DFT results

Within r²SCAN, magnesium tetraphosphide (#14) is found to have a bulk elastic modulus of 64 GPa.
W₂VNbS₈ (#25) was studied in r²SCAN+rVV10, where its bulk elastic modulus equals 56 GPa.